Calculated properties

Mg5In6Al intermetallic [Immm, #71]; PBEsol; B0: 46 GPa
Ti4Mo3 intermetallic [R-3m, #166]; PBEsol; B0: 176 GPa